First-principles data

r2SCAN+rVV10 predicts that Tl₂Cu₂SnTe₄(123) (Ibam, orthorhombic) has a work function of 4.56 eV.
r²SCAN gives Co₂Sn₁₃(100) (P-1, triclinic) (nonmagnetic calculation) a work function of 4.25 eV.
r²SCAN gives LiNb₂O₅(100) (Cmmm, orthorhombic) a work function of 3.02 eV.
r²SCAN predicts that FeSi-type rhodium silicide(210) has a work function of 4.91 eV.
r²SCAN predicts that Ag₈Al₃(31-2) (C2/m, monoclinic) has a work function of 4.65 eV.
r²SCAN predicts that YPd₂Al₃(11-20) (P6/mmm, hexagonal) has a work function of 4.22 eV.
r²SCAN predicts that C15 ZrW₂(311) has a work function of 3.94 eV.
r2SCAN+rVV10 predicts that YRh₃(10-10) (P6₃/mmc, hexagonal) has a work function of 3.76 eV.
r²SCAN gives Ca₅Ge₃(001) (I4/mcm, tetragonal) a work function of 3.92 eV.
GGA-PBEsol predicts that SrCu₂Ga(11-26) (R-3m, rhombohedral) has a work function of 3.35 eV.
r²SCAN predicts that V₄Ru₅Zn(10-17) (R-3m, rhombohedral) has a work function of 4.32 eV.
r²SCAN predicts that the (11-28) surface of YPtAs (P63/mmc) has a work function of 3.94 eV.
r²SCAN gives SrCu₄Au₈(001) (I4/mmm, tetragonal) a work function of 4.31 eV.
r2SCAN+rVV10 gives YGa₂(10-11) (P6/mmm, hexagonal) a work function of 4.16 eV.
r²SCAN gives V₆CoRh(321) (Pm-3, cubic) a work function of 4.05 eV.
r²SCAN gives PrCu₂Ge₂(112) (I4/mmm, tetragonal) a work function of 4.16 eV.
r²SCAN predicts that Y₃Au₄Al₇(132) (Immm, orthorhombic) has a work function of 3.97 eV.
r²SCAN predicts that Co₃Sn₅Si(110) (C2/m, monoclinic) has a work function of 4.31 eV.
r²SCAN gives niobium diphosphide(10-1) (C2/m, monoclinic) a work function of 5.32 eV.
r²SCAN predicts that Nb₂CuSi₂(112) (Immm, orthorhombic) has a work function of 4.53 eV.
r2SCAN+rVV10 predicts that ZrTa₂C₂(01-15) (R-3m, rhombohedral) has a work function of 4.17 eV.
r2SCAN+rVV10 gives SrCu₂As₂(001) (I4/mmm, tetragonal) a work function of 2.26 eV.
r²SCAN predicts that Hf₅Pb₃B(0001) (P6₃/mcm, hexagonal) has a work function of 3.50 eV.
r²SCAN predicts that Au₂InGa₂(0001) (P6₃/mmc, hexagonal) has a work function of 4.11 eV.